- α-cristobalite SiO₂(101) at a hydroxyl coverage of 4.9 nm⁻² (one OH per silanol Si), reaction O-H* + Ge2H6 → O-GeH3* + GeH4 (first ligand exchange; GeH3 = germyl), 1.63 nm² surface cell: r2SCAN+rVV10 (remark: charges from the smooth valence density) atoms-in-molecules (Bader) charge on the reacting oxygen in the activated complex -1.48 e, atoms-in-molecules (Bader) charge on the reacting hydrogen in the activated complex 0.62 e
- wurtzite-structured ZnO(101̄0) with no adsorbates, reaction ZnEt2 → ZnEt* + Et* (dissociative adsorption), surface cell area 1.34 nm²: r2SCAN+rVV10 net charge of the reacting O atom from Bader analysis of the transition state -1.26 e, net charge of the reacting C atom from Bader analysis of the transition state -0.36 e